- TaMoN (space group P4/nmm), Cd substituting for Mo, 1 in 8: HSE06 mean density of states in a window of roughly ±0.4 eV centred on EF 0.283 states/eV per atom
- trigonal Br1 Cu1 I1 Na1 (space group P3m1, No. 156), (11-20) facet, d_slab = 8.7 Å: HSE06 calculated direct gap Eg,dir 3.374 eV